Compound & System & Functional & Remark & Adsorbate–surface Cl–Ta bond length [angstrom] & Vertical offset Δz from the highest non-H atom of the pre-adsorption surface [angstrom] \\
\hline
adsorbate-free cubic-phase TaN(100) with structural distortion & Cl atom (bonded to Ta of the surface; one of 3 alike) of reacted PCl3 (split into P (on N and Ta) and 3 × Cl (on Ta)), θ = 0.65 nm⁻² & r2SCAN+rVV10 & the thin slab distorts; the surface is metastable, as it has a lower form; other products may be lower & 2.36 & 1.8 \\